CuInPbTe3Se (#1), lattice fixed to that of CuInSnTe3Se / r2SCAN meta-GGA (remark: without LO-TO splitting) / top optical phonon: 194 cm-1
Sr5MgS6 (#12) / r2SCAN meta-GGA (remark: without LO-TO splitting) / top optical phonon: 266 cm-1
Nb2RuNi (#123) / HISS (remark: without LO-TO splitting) / top optical phonon: 263 cm-1
nickel germanate (Ni2GeO4) (#227), -2% (001) biaxial strain / PET-OMat-S (machine-learned potential) (remark: without LO-TO splitting) / top optical phonon: 731 cm-1